First-principles data

Task: estimate the DFT (PBEsol) result for CuZnAlSe3 (Cm, No. 8) (remark: doubtful).
Answer: low-frequency dielectric constant 10.7

Task: estimate the DFT (r2SCAN) result for CsLiZnTe2 (P3m1, No. 156) (remark: doubtful).
Answer: low-frequency dielectric constant 9.9

Q: What does DFT (PBEsol) give for LiNbO3-type MgTiO3 (R3c) (+2% biaxial strain in the (10-10) plane)?
A: The low-frequency dielectric constant is 23.2.
As measured, unstrained MgTiO3 (R-3) has a static permittivity of 16 (ceramic, at 1 MHz).

Task: estimate the DFT (PBEsol) result for KCdTlCl6 (P312, No. 149).
Answer: low-frequency dielectric constant 7.5

Q: What does DFT (PBEsol) give for CdAlAsSe (R3m, No. 160) (remark: doubtful)?
A: The low-frequency dielectric constant is 11.5.

Task: estimate the DFT (PBEsol) result for LiCuSc2Te4 (I-42m, No. 121).
Answer: low-frequency dielectric constant 10.3

Q: What does DFT (PBEsol) give for LaLiO2 (R-3m, No. 166)?
A: The low-frequency dielectric constant is 14.5.

Task: estimate the DFT (r2SCAN) result for ordered CsIn0.5Ga0.5H2 (Amm2, No. 38) (remark: doubtful).
Answer: low-frequency dielectric constant 9.0

Q: What does DFT (r2SCAN) give for strontium scandate (Cmcm, No. 63)?
A: The low-frequency dielectric constant is 20.8.

Task: estimate the DFT (PBEsol) result for TaRuP (F-43m, No. 216).
Answer: low-frequency dielectric constant 29.6

Task: estimate the DFT (PBEsol) result for ordered MgSn0.5Si0.5N2 (I-42m, No. 121) (P = 4 GPa).
Answer: low-frequency dielectric constant 9.3

Task: estimate the DFT (PBEsol) result for BaMg3S4 (P63/mmc, No. 194).
Answer: low-frequency dielectric constant 16.0